{"compound": "TiMnCo4Sn2", "space_group": "P4/mmm", "system": "1 + 1 superlattice", "method": "PET-OMat-S (machine-learned potential)", "bulk modulus B [GPa]": 156}